Q: What does r2SCAN+rVV10//rev-vdW-DF2 give for the reaction chain-C6* → CCCC* + C2* on Mo(321) (chain-C6: a chain of bare carbon atoms) (remark: the same calculation in rev-vdW-DF2 missed its lab check; further bonds break past the saddle)?
A: The activation energy from the adsorbed reactant is 0.46 eV.

Task: estimate the optB88-vdW//rev-vdW-DF2 result for the reaction Ru(C2H5)Cp(CO)2* → Ru(CH3CH)Cp(CO)2* + H* on Ru(0001) precovered with 7.5 H per nm² (1.59 nm² of surface per periodic cell) (remark: the same calculation in rev-vdW-DF2 missed its lab check on clean surfaces' barriers).
Answer: activation energy from the adsorbed reactant 0.33 eV, transition-state energy relative to the gas-phase reactant -2.11 eV and change in apparent activation energy relative to the clean surface, both measured from the gas phase 0.18 eV